First-principles data

| compound | space group | functional | result |
|---|---|---|---|
| La2AgAl7 | P-4m2 | r2SCAN meta-GGA | interband contribution to ε2 at 3 eV 17; interband contribution to ε2 at 5 eV 7.1 |
| La2Ir3PtSi4 | P-4m2 | r2SCAN meta-GGA | avg. Bader charge (La) 1.61 e; avg. Bader charge (Ir) -1.72 e; avg. Bader charge (Pt) -1.16 e; avg. Bader charge (Si) 0.77 e |
| Ti2Pd2Sn | Cmcm | r2SCAN meta-GGA | ΔEf -0.54 eV atom⁻¹ |
| Mg2NiO4 | Imma | r²SCAN+U shifted to the HSE06 gap | long-wavelength limit of the optical refractive index n∞ 2.27; ε_inf 5.17; optical constant n at 589 nm 2.49; zero-frequency electronic birefringence Δn(0) 0.235; Δn at 589 nm 0.312; direct absorption edge (α = 1 μm⁻¹) 2.56 eV |